Computed values

Cd2PbSe2S2 (Fmm2) / LAK / enthalpy of formation -0.54 eV atom⁻¹
AgCuAl2 (Pmmm) / WC / D(E) averaged from about 0.2 eV below to about 0.2 eV above EF 0.334 states/eV per atom / Fermi velocity averaged over the Fermi surface 9.404 10⁵ m/s
Y2IrSi (Amm2) / r²SCAN / enthalpy of formation -0.95 eV atom⁻¹
CaMg3Ge8 (R-3m) / AM05 / enthalpy of formation -0.15 eV atom⁻¹
FeB (Pnma), constrained to the VB lattice / PBEsol+DMFT / max. long-lived d moment (PM state) 1.153 Bohr magnetons / largest instantaneous d-electron local moment 2.046 Bohr magnetons / QP mass enhancement 2.659
ordered In1.5Al0.5S3 (Cm) / r2SCAN+D4 / cell volume per atom 22.6 Å3/atom
Rb2CuBr3Cl (Amm2), constrained to the Rb2AgBr3Cl lattice / r²SCAN (remark: without LO-TO splitting) / highest phonon wavenumber at q = 0 (without LO–TO splitting) 271 cm^-1
zinc-blende CdTe, shear strain of +3.38% between the [001] and [110] directions / r²SCAN / mean nearest-neighbor separation 2.831 Å / minimum first-shell distance around Cd 2.831 Å / maximum distance from Cd to its first-shell neighbors 2.850 Å
Ti3Se2 (I4/mmm) / rVV10 / compression modulus 58 GPa
Pd4Ga (Cmmm), constrained to the Pd4Si lattice / PBEsol / computed VBM–CBM gap 0.00 eV
PtNiTe4 (P2/m) / r2SCAN+D3(BJ) / D(E) averaged from about 0.4 eV below to about 0.4 eV above EF 0.455 states/eV per atom
Zr2S2SeTe (P3m1) / r2SCAN+D3(BJ) / D(E) averaged from about 0.2 eV below to about 0.2 eV above EF 0.222 states/eV per atom
hexagonal Pd2Ge, (0001) plane strained biaxially by -1% / PBEsol / D(E) averaged from about 0.2 eV below to about 0.2 eV above EF 0.216 states/eV per atom / E_strained − E_unstrained 0.483 meV/atom / avg. in-plane stress (+ = tension) -0.931 GPa
TaP (I41md), -2.4% strain along [110], no Poisson relaxation / SG4 / E_strained − E_unstrained 14.87 meV/atom / axial stress under uniaxial loading (tensile positive) -13.15 GPa
SrMg2InSn (I4mm), +1.8% shear strain between [110] and [001] / PET-OMAD-S (machine-learned potential) / E_strained − E_unstrained 0.768 meV/atom / shear stress component 0.489 GPa
RuCu3 (Cmmm) / r²SCAN / softest optical mode frequency at q = 0 (negative if unstable) 76.92 cm^-1 / λ 0.200 / electronic mean free path at T = 300 K 20.12 nm